DFT results

Formula; Space group; System; Method; Remark; Result
HgZnSSe; R3m; (11-20) surface, 4.0 Å film; GGA-PBEsol; -; surface energy 0.18 J/m²
tetragonal La2NbO5 (lanthanum niobium oxide); I4/m, tetragonal; neutral O vacancy (V_O) (next to 1 Nb), 32-atom cell, μi = μi(pure element); r²SCAN; doubtful; formation energy 4.84 eV
rhombohedral Co-Ni-Cu compound CoNi2Cu; R-3m, rhombohedral; (11-20) slab, 7.4-Å-thick slab; HSE; doubtful: the run may have ended in a false, metastable or unconverged electronic or spin state; "density of states within about 0.2 eV of the Fermi level 0.229 states/eV per atom; spin polarisation near the Fermi level 7.21 %; largest spin moment on one atom 2.279 μB"
monoclinic Sn2Si5C; Cm, monoclinic; (010) slab, 3.9-Å-thick slab; GGA-PBEsol; -; ionization energy 4.70 eV
tetragonal La8PtGe5 (lanthanum platinum germanide); I-4, tetragonal; Sb replacing Ge (Sb_Ge) (site 2 of 2), substitution level 1/10; SCAN+rVV10; doubtful: it includes the strain energy of another functional's geometry; substitution energy -0.77 eV
Ba4MgCd3; Im-3m; -; GGA-PBEsol; -; "density of states within about 0.4 eV of the Fermi level 0.841 states/eV per atom; shear modulus (Hill average) 12.98 GPa; Young's modulus (Hill average) 32.60 GPa; highest zone-centre vibration of the computed cell 154.7 cm⁻¹; energy of mixing from BaMg and BaCd in the Pmma structure 4.724 meV/atom; Poisson's ratio (Hill average) 0.256"
rhombohedral Hg2Cd3STe4; R3m, rhombohedral; -; HSE; -; formation energy -0.47 eV per atom
tetragonal K2TaNbO6 (potassium tantalum niobium oxide); I4mm, tetragonal; -; GGA-PBEsol; -; "density 5.849 g/cm³; mean distance to the nearest neighbour 2.114 Å; lattice constant a 5.627 Å; lattice constant c 8.035 Å; mean distance from Nb to its 6 nearest neighbours 1.998 Å; mean distance from Ta to its 6 nearest neighbours 1.998 Å"